{"compound": "CaRh6Sb4", "space_group": "P-6m2", "method": "r2SCAN meta-GGA", "Fermi-level density of states [per eV per atom]": 0.49}